DFT results

| formula | space group | method | cell volume per atom [Å3/atom] |
|---|---|---|---|
| Hf2V3Co | R-3m, #166 | r²SCAN | 15.4 |